Simulation summary

At the DFT-PBEsol level, In (indium) (Pm-3m) shows a mass density of 6.978 g cm⁻³, an average nearest-neighbor distance ⟨dNN⟩ of 3.012 Å, a lattice parameter a of 3.012 Å and an average of the 6 shortest interatomic distances from the In site of 3.012 Å. In the lab, In (tetragonal, I4/mmm) shows a density of 7.29 g/cm³ (calculated from X-ray cell).

According to DFT-PBE, Ga3P2As (Imm2) has a mass density of 4.404 g cm⁻³, an average nearest-neighbor distance ⟨dNN⟩ of 2.398 Å, a lattice parameter a of 3.950 Å, a b lattice parameter of 11.84 Å, a c-axis lattice parameter of 5.580 Å and an average of the 4 shortest interatomic distances from the Ga site of 2.418 Å.

According to DFT-PBEsol, NaNbO3 (sodium niobate) (Amm2) has a mass density of 4.407 g cm⁻³, an average nearest-neighbor distance ⟨dNN⟩ of 2.016 Å, a lattice parameter a of 3.912 Å, a b lattice parameter of 5.594 Å, a c-axis lattice parameter of 5.644 Å and an average of the 12 shortest interatomic distances from the Na site of 2.806 Å. Experiment gives NaNbO3 (orthorhombic, Pbcm) a density of 4.55 g/cm³.

According to rev-vdW-DF2, Ga3B3N5Sb (P3m1) has a mass density of 4.751 g cm⁻³, an average nearest-neighbor distance ⟨dNN⟩ of 1.852 Å, a lattice parameter a of 2.931 Å, a c-axis lattice parameter of 20.36 Å and an average of the 3 shortest interatomic distances from the Sb site of 2.375 Å.

According to DFT (LDA), Zr5SiN8 (I-4) has a mass density of 5.566 g cm⁻³, an average nearest-neighbor distance ⟨dNN⟩ of 1.932 Å, a lattice parameter a of 7.334 Å, a c-axis lattice parameter of 6.614 Å and an average of the 4 shortest interatomic distances from the Zr site of 2.107 Å.

At the DFT-PBEsol level, Mg3Co5O8 (magnesium cobalt oxide) (P3m1) (remark: not the ground state) shows a mass density of 4.517 g cm⁻³, an average nearest-neighbor distance ⟨dNN⟩ of 1.939 Å, a lattice parameter a of 3.211 Å, a c-axis lattice parameter of 20.41 Å and an average of the 4 shortest interatomic distances from the Co site of 1.948 Å.

According to DFT-PBEsol, SiO2 (silica) (P3221) (at 9 GPa) has a mass density of 3.081 g cm⁻³, an average nearest-neighbor distance ⟨dNN⟩ of 1.612 Å and a closest interatomic contact involving silicon of 1.612 Å. As measured, SiO2 (β-quartz (low-temperature, trigonal), P3121) at ambient pressure has a density of 2.65 g/cm³ (298 K).

According to DFT-PBEsol, HfNbSiGe (Pmm2) has a mass density of 9.232 g cm⁻³, an average nearest-neighbor distance ⟨dNN⟩ of 2.639 Å, a lattice parameter a of 3.710 Å, a b lattice parameter of 7.648 Å, a c-axis lattice parameter of 4.718 Å and an average of the 11 shortest interatomic distances from the Hf site of 2.882 Å.

At the DFT-PBEsol level, Mg3GeZn2O6 (P3m1) shows a mass density of 4.128 g cm⁻³, an average nearest-neighbor distance ⟨dNN⟩ of 1.985 Å, a lattice parameter a of 3.276 Å, a c-axis lattice parameter of 16.11 Å and an average of the 4 shortest interatomic distances from the Ge site of 2.203 Å.

According to DFT-PBEsol, Al4PAs3 (Pmm2) has a mass density of 3.388 g cm⁻³, an average nearest-neighbor distance ⟨dNN⟩ of 2.417 Å, a lattice parameter a of 3.982 Å, a b lattice parameter of 7.966 Å, a c-axis lattice parameter of 5.618 Å and an average of the 4 shortest interatomic distances from the Al site of 2.437 Å.

At the DFT-PBE level, Sn2SbIn (Fm-3m) shows a mass density of 7.005 g cm⁻³, an average nearest-neighbor distance ⟨dNN⟩ of 3.317 Å, a lattice parameter a of 7.660 Å and an average of the 8 shortest interatomic distances from the Sb site of 3.317 Å.

At the DFT-PBEsol level, intermetallic EuCd (R-3m) shows a mass density of 7.370 g cm⁻³, an average nearest-neighbor distance ⟨dNN⟩ of 3.313 Å, a lattice parameter a of 3.678 Å, a c-axis lattice parameter of 15.26 Å and an average of the 6 shortest interatomic distances from the Eu site of 3.313 Å.

According to DFT-PBEsol, AlB2-type titanium diboride has a mass density of 4.593 g cm⁻³, an average nearest-neighbor distance ⟨dNN⟩ of 1.948 Å, a lattice parameter a of 3.018 Å, a c-axis lattice parameter of 3.185 Å and an average of the 12 shortest interatomic distances from the Ti site of 2.360 Å. As measured, it has a density of 4.5 g/cm³ (hexagonal, hP3) and a = 3.03, c = 3.21 Å (AlB2 type).

At the DFT-PBE level, SrCd3Se4 (Pm-3m) shows a mass density of 5.952 g cm⁻³, an average nearest-neighbor distance ⟨dNN⟩ of 2.956 Å, a lattice parameter a of 5.912 Å and an average of the 6 shortest interatomic distances from the Sr site of 2.956 Å.

According to DFT-PBEsol, intermetallic Co2Mn (I4/mcm) has a mass density of 8.792 g cm⁻³, an average nearest-neighbor distance ⟨dNN⟩ of 2.210 Å, a lattice parameter a of 5.544 Å, a c-axis lattice parameter of 4.247 Å and an average of the 10 shortest interatomic distances from the Mn site of 2.329 Å.

At the DFT-PBEsol level, InGaAl4Sb6 (indium gallium aluminum antimonide) (P3m1) shows a mass density of 4.741 g cm⁻³, an average nearest-neighbor distance ⟨dNN⟩ of 2.668 Å, a lattice parameter a of 4.390 Å, a c-axis lattice parameter of 21.47 Å and an average of the 4 shortest interatomic distances from the Sb site of 2.687 Å.